Simulation summary

Compound, Space group, System, Theory, Remark, Result
Y6TeO12, R-3, "(21-34) surface, ending in Y2O3 over Y2TeO6, from the bulk band edges", r2SCAN, -, conduction band minimum below the vacuum level 1.96 eV
Sc₃Se₂S, #71, -, r2SCAN, -, ΔEf -1.91 eV per atom
Na₂Te₂O₅, #15, "point defect N_O, site 8f at 0.15 0.5 0.25, in the growth that favours it most", r2SCAN with HSE06 band edges, further charges may be stable, formation energy at the VBM for charge state +3 0.68 eV; formation energy at the VBM for charge state +2 2.08 eV; formation energy at the VBM for charge state +1 3.51 eV; formation energy at the VBM for charge state 0 3.99 eV; formation energy at the VBM for charge state -1 4.93 eV
dolomite CaMg(CO3)2, R-3, La on Ca's site, r2SCAN with HSE06 band edges, -, "zero-phonon line energy E_ZPL for capture of a hole by the defect with charge 0 5.57 eV; reorganization energy for hole capture by the q = 0 defect 2.20 eV; avg. phonon energy (h⁺ capture at q = 0) 98 meV; ΔEb (classical, nonradiative hole capture, q = 0) 1.29 eV; emission peak energy for radiative hole capture in charge state 0 3.37 eV; emission bandwidth at 300 K for hole capture by a center of charge 0 1.12 eV"